DFT results

anatase TiO2 with 2 In for Ti and 1 Mo for Ti in 16 formula units (lowest arrangement found, stress-free, space group P-4m2, the ideal anatase cell's axes a ≤ b) was studied in LDA (remark: not checked against measurements; functionals disagree on whether it's polar; includes local shifts around the defects), where its ionic polarisation using formal charges equals 0.0 μC/cm².

rutile TiO2 with 4 P for Ti and 1 Ti vacancy in 16 formula units (lowest arrangement found, stress-free, space group P1, the ideal rutile cell's axes a ≤ b) was studied in LDA (remark: not checked against measurements; the rutile cell can't hold a distortion that may lower it; the cell is polar, so this may be a frozen ferroelectric's response; undoped rutile TiO2 comes out much too soft; includes local shifts around the defects), where its ionic polarisation using formal charges equals 26.7 μC/cm².

Within LDA, rutile TiO2 with 2 In for Ti and 1 O vacancy in 24 formula units (lowest arrangement found, stress-free, space group P1, the ideal rutile cell's axes a ≤ b) (remark: not checked against measurements; the rutile cell can't hold a distortion that may lower it; the cell is polar, so this may be a frozen ferroelectric's response; undoped rutile TiO2 comes out much too soft; includes local shifts around the defects) is found to have an ionic polarisation using formal charges of 1.6 μC/cm².

a (111) superlattice of perovskite SrTiO3 and BaZrO3 (1 and 1 cation planes in turn, stress-free, space group I-4, pseudocubic axes a ≤ b ≤ c) was studied in r²SCAN+rVV10 (remark: not checked against measurements; its symmetry isn't settled; omits the quantum motion that keeps real SrTiO3 non-polar), where its ionic polarisation using formal charges equals 0.0 μC/cm².

Within LDA, Zn-substituted rocksalt CaO (1 Zn_Ca per 16-f.u. cell) (stress-free, space group Im-3m, pseudocubic axes a ≤ b ≤ c) (remark: not checked against measurements; functionals give different space groups; includes local shifts around the defects) is found to have an ionic polarisation using formal charges of 0.0 μC/cm².

Within LDA, perovskite BaTiO3 with 1 W for Ti and 1 Ba vacancy in 8 formula units (lowest arrangement found, stress-free, space group R3m, pseudocubic axes a ≤ b ≤ c) (remark: not checked against measurements; the cell is polar, so this may be a frozen ferroelectric's response; includes local shifts around the defects) is found to have an ionic polarisation using formal charges of 15.4 μC/cm².

Ruddlesden-Popper Sr4Ti3O10 with 2 La for Sr and 2 Na for Sr in 2 formula units (lowest arrangement found, stress-free, space group Pc, the ideal Ruddlesden-Popper cell's axes a ≤ b) was studied in LDA (remark: not checked against measurements; the Ruddlesden-Popper cell can't hold tilts that may lower it; the cell is polar, so this may be a frozen ferroelectric's response; its symmetry isn't settled; includes local shifts around the defects), where its ionic polarisation using formal charges equals 4.7 μC/cm².

Within PBEsol, perovskite CaTiO3 with 2 Na for Ca and 2 Ta for Ti in 8 formula units (one quasi-random cell, stress-free, space group P1, pseudocubic axes a ≤ b ≤ c) (remark: not checked against measurements; the perovskite cell's tilts and polarity may come from its cation order; the cell is polar, so this may be a frozen ferroelectric's response; includes local shifts around the defects) is found to have an ionic polarisation using formal charges of 16.2 μC/cm².

Within LDA, Ruddlesden-Popper Sr5Ti4O13 with 1 La for Sr and 1 Sc for Ti in 2 formula units (lowest arrangement found, stress-free, space group P1, the ideal Ruddlesden-Popper cell's axes a ≤ b) (remark: not checked against measurements; the cell is polar, so this may be a frozen ferroelectric's response; includes local shifts around the defects) is found to have an ionic polarisation using formal charges of 3.4 μC/cm².

Within r²SCAN+rVV10, (In + P)-doped rutile TiO2 (16-f.u. cell, Ti sites substituted with 1 In and 1 P) (energetically most favorable arrangement found, stress-free monoclinic cell (Cm), referred to ideal rutile axes with a ≤ b) (remark: not checked against measurements; the cell is polar, so this may be a frozen ferroelectric's response; undoped rutile TiO2 comes out much too soft; includes local shifts around the defects) is found to have an ionic polarisation using formal charges of 12.7 μC/cm².